Calculated properties

We ran harmonic transition-state theory on RPBE//rev-vdW-DF2 on surface reaction SiH3N(CH3)2* → N(CH3)2* + SiH3* over Si-terminated tetragonal WSi2(112) pre-covered by 6.4 Br atoms per square nanometre (in-plane cell area 1.24 nm²) (remark: the layer has a lower arrangement that the search missed; the surface itself rearranges; may be too fast, as any rise to the separated fragments isn't counted) and found that its log10 γ (reaction probability per gas-phase collision with the surface, no blocking by the layer, 300 °C) is -38.4.
We ran r2SCAN+rVV10 on a single Hf adatom at a close-packed step of Rh(100) (remark: this method missed its lab check on metal adatoms; the program warned about an electronic state; the slab's magnetism may be an artefact) and found that its adsorption energy of the adatom attached to the step from the lower terrace, free-atom reference (negative = bound) is -9.136 eV.